Simulation summary

TiSiC2 [P-4m2]; PET-MAD-S 1.6 (machine-learned potential); bulk modulus B0: 189 GPa
As1 Cd1 P1 Pb1 [R3m]; GGA-PBEsol; bulk modulus B0: 51 GPa
Rh9 Ta2 Zr1 [P-3m1]; GGA-PBEsol; bulk modulus B0: 274 GPa
Ga2 Ti3 [R-3m]; GGA-PBEsol; bulk modulus B0: 127 GPa
Be1 S1 Te3 Zn3 [R3m]; GGA-PBEsol; bulk modulus B0: 58 GPa
Hf5 Ni1 [P4/mmm]; GGA-PBEsol; bulk modulus B0: 122 GPa
Ag1 Ga1 Y4 [P4/mmm]; MACE-MPA-0 (machine-learned potential); bulk modulus B0: 50 GPa
Al4 Mg1 Y1 [Immm]; GGA-PBEsol; bulk modulus B0: 68 GPa
Ag1 As1 Ca1 [P6₃mc]; GGA-PBEsol; bulk modulus B0: 60 GPa
Ag3 Br3 I1 Na1 [P4/mmm]; PET-OMAD-S (machine-learned potential); bulk modulus B0: 40 GPa
Y4PSbBi2 [P2/m]; PET-MAD-S 1.6 (machine-learned potential); bulk modulus B0: 58 GPa
Br4 Cl2 Cs1 Li1 Sn1 [C2]; MACE-MPA-0+D3(BJ) (machine-learned potential); bulk modulus B0: 11 GPa
Br1 Cl1 I2 K2 Mg1 [Immm]; GGA-PBEsol; bulk modulus B0: 18 GPa
Al1 O1 Ti2 [P6₃/mmc]; GGA-PBEsol; bulk modulus B0: 165 GPa
C4 Hf1 W1 Zr2 [Pmmm]; GGA-PBEsol; bulk modulus B0: 276 GPa
Mo3 Rh1 [Pm-3n]; r²SCAN; bulk modulus B0: 280 GPa